Simulation summary

Q: What does r²SCAN give for the (001) surface of V$_5$GeSi$_2$ in Fmmm, orthorhombic?
A: The surface energy γ is 2.4 J m⁻².

Q: What does r2SCAN (on a learned potential's structures, which DFT didn't relax again where its forces were small, with any size correction from that potential's own relaxations) give for Bi$_2$NiO$_6$ in P4$_2$/mnm, tetragonal (remark: here with no correction for the supercell's size)?
A: The diffusion barrier of oxygen vacancies along the easiest route is 1.27 eV.

Task: estimate the r2SCAN+rVV10 result for ReC$_4$O$_4$Cl in P2$_1$/c, monoclinic.
Answer: mass per unit volume 3.46 g/cm3, decomposition energy (negative if stable) 166 meV per atom and cohesive energy 6.00 eV atom⁻¹

Q: What does r2SCAN+rVV10 give for MgBeTe$_2$ in I-42d, tetragonal?
A: The mass per unit volume is 4.37 g/cm3, the decomposition energy (negative if stable) is 38 meV per atom and the cohesive energy is 3.38 eV atom⁻¹.

Q: What does r2SCAN+rVV10 give for Na$_6$HgBi$_5$ in Cmmm, orthorhombic?
A: The elongation of the crystal's equilibrium form is 1.3, the flatness of the equilibrium crystal habit is 1.012, the Wulff area ratio A$_{hkl}$/A$_{total}$ for the dominant form is 45 %, the weighted surface energy γ̄ (Wulff shape) is 0.40 J m⁻², the nanoparticle formation energy (size 5 nm) is -0.273 eV atom⁻¹ and the sphericity of the equilibrium crystal shape is 0.91.

Q: What does r²SCAN give for the (111) surface of Ti$_2$ReIn in Fm-3m, cubic?
A: The work function Φ is 4.2 eV.

Task: estimate the r2SCAN+rVV10 result for AgInTeSe in I212121.
Answer: shear modulus of elasticity 13 GPa and E 35 GPa

Q: What does the study of doping limits (r2SCAN+rVV10, against HSE06's band edges) give for AgCuIn$_2$Te$_2$S$_2$ in C2, monoclinic?
A: The upper limit of the Fermi level under n-type doping, measured down from the CBM is 0.07 eV and the E$_F$ − E$_V$ at the p-type doping limit is -0.05 eV.